DFT results

crystal & space group & method & remark & enthalpy of mixing ΔH_mix from the Imm2 end members Ga4AlP4Sb and Ga4AlN4Sb [meV/atom] \\
\hline
Ga4AlPN3Sb & Cm & r²SCAN+SOC & doubtful: it includes the strain energy of another functional's geometry & 94.93 \\
orthorhombic Ga4AlP2N2Sb & Imm2 & WC & doubtful: it includes the strain energy of another functional's geometry & 50.27 \\
monoclinic Ga4AlP3NSb & Cm & LDA & doubtful: it includes the strain energy of another functional's geometry & 44.12 \\